Computed values

Compound & System & Method & Remark & Result \\
\hline
P-4m2 Si$_3$Ge with 7.5×10²⁰ Sn atoms/cm³ occupying 2.08% of the Si positions & ordered alloy, periodic array of neutral dopants, site beside 2 Si and 2 Ge, at the undoped r2SCAN lattice, a competing form, moved to the site beside 4 Si, site symmetry -42m & DFT (r2SCAN) & not checked against measurements & energy relative to the preferred form with site symmetry mm2 0.09 eV; average distance from Sn to its nearest neighbors 2.534 Å; distance of Sn from the ideal lattice position 0.00 Å \\
P-4m2 Si$_3$Ge with 7.5×10²⁰ In atoms/cm³ occupying 2.08% of the Si positions & ordered alloy, periodic array of neutral dopants, site beside 2 Si and 2 Ge, at the undoped r2SCAN lattice, a competing form, moved to the site beside 4 Si, site symmetry -42m & DFT (r2SCAN) & not checked against measurements & energy relative to the preferred form with site symmetry mm2 0.19 eV; average distance from In to its nearest neighbors 2.522 Å; distance of In from the ideal lattice position 0.00 Å \\
SnO2 (P42/mnm) with Cl on 1.56% of the O sites (8.6×10²⁰ cm⁻³) & periodic array of neutral dopants, at the undoped r2SCAN lattice, a competing form, site symmetry m & DFT (r2SCAN) & not checked against measurements & energy relative to the preferred form with site symmetry mm2 0.00 eV; average distance from Cl to its nearest neighbors 2.385 Å; d$_{min}$(Cl–NN) 2.348 Å; length of the longest bond between chlorine and its nearest neighbours 2.404 Å; distance of Cl from the ideal lattice position 0.20 Å \\
P-4m2 Si$_3$Ge with 2.5×10²⁰ In atoms/cm³ occupying 0.694% of the Si positions & ordered alloy, periodic array of neutral dopants, site beside 2 Si and 2 Ge, at the undoped r2SCAN lattice, a competing form, moved to the site beside 4 Si, site symmetry -42m & DFT (r2SCAN) & not checked against measurements & energy relative to the preferred form with site symmetry mm2 0.19 eV; average distance from In to its nearest neighbors 2.522 Å; distance of In from the ideal lattice position 0.00 Å \\
1.5×10²¹ cm⁻³ In-doped Si$_3$Ge (P-4m2 host, Si-site dopant fraction 4.17%) & ordered alloy, periodic array of neutral dopants, site beside 2 Si and 2 Ge, at the undoped r2SCAN lattice, a competing form, moved to the site beside 4 Si, site symmetry -42m & DFT (r2SCAN) & not checked against measurements & energy relative to the preferred form with site symmetry mm2 0.17 eV; average distance from In to its nearest neighbors 2.519 Å; distance of In from the ideal lattice position 0.00 Å \\